amorphous SiO₂ surface bearing 4.1 OH per square nanometer, etch step (*O)SiF3 + CH2F2(g) → *OCH2F + SiF4(g) (CH2F2 breaking the last Si-O back bond; once the site has reacted with 2 HF), surface Si with pre-reaction bonds to F of 1.56, 1.57 and 1.57 Å and to O of 1.60 Å, of which the 1.60 Å one breaks, lateral cell area 1.45 nm² by RPBE//r2SCAN+rVV10 (remark: r2SCAN+rVV10 missed its lab check on barriers; one patch of a glass that a learned potential made; one site of one small amorphous model; the surface is metastable, as it has a lower form) → activation barrier (from the adsorbed state) 2.24 eV, transition-state energy (relative to the separated reactants) 2.44 eV, reverse barrier (from the adsorbed products) 2.14 eV, overall barrier (largest rise from any state to a later one, desorption included) 2.44 eV